At the DFT (r2SCAN) level, delafossite-type copper tantalum nitride (under uniaxial strain of -3% in the [1-100] direction, other dimensions fixed) (remark: doubtful) shows an electron effective mass of 0.31 m0. At the DFT-PBEsol level, monoclinic Al2ScYN4 in P2/m (remark: doubtful) shows an electron effective mass of 0.34 m0. At the PW91 level, ZnSnO3 in R3c (-1.2% biaxial strain in the (0001) plane) shows an electron effective mass of 0.18 m0. At the mBJ level, orthorhombic ordered Ba0.5Sr0.5HfO3 in Imm2 shows an electron effective mass of 0.66 m0. According to mBJ, normal spinel magnesium gallate has an electron effective mass of 0.39 m0. At the DFT-PBE level, orthorhombic ordered W0.75Mo0.25O3 in Pmm2 (under uniaxial strain of +2.4% in the [010] direction, other dimensions fixed) (remark: doubtful) shows an electron effective mass of 0.24 m0. According to DFT-PBE, monoclinic ordered In0.5Al0.5Sb in Cm (-2% [001] uniaxial strain) has an electron effective mass of 0.07 m0. According to BLYP, tetragonal GeZrO4 in P-4m2 has an electron effective mass of 0.22 m0. At the optB88-vdW level, orthorhombic GaScYN3 in Imm2 shows an electron effective mass of 0.38 m0. At the DFT-PBE level, rhombohedral ordered Sc0.5Ga0.5N in R-3m (-0.75% [0001] uniaxial strain) shows an electron effective mass of 0.51 m0. At the DFT (r2SCAN) level, monoclinic ordered In0.75Al0.25N in Pm shows an electron effective mass of 0.10 m0. According to GLLB-SC, Sn2Ge2Se3Te in Pm has an electron effective mass of 0.36 m0. At the DFT-PBEsol level, spinel cadmium indium sulfide (with the lattice vectors of MgIn2S4) shows an electron effective mass of 0.12 m0. As measured, unstrained CdIn2S4 (Fd-3m) has an electron mass of 0.18 m_e. At the DFT (r2SCAN) level, Rb2PbGeO4 in C2 (on the lattice of Cs2PbGeO4) (remark: doubtful) shows an electron effective mass of 1.71 m0. At the WC level, layered MnLi2O3 in C2/m (remark: doubtful) shows an electron effective mass of 3.49 m0. At the DFT-PBEsol level, Hf2SnGeO8 in Cmmm (+1.5% biaxial strain in the (010) plane, other dimensions held) shows an electron effective mass of 0.31 m0.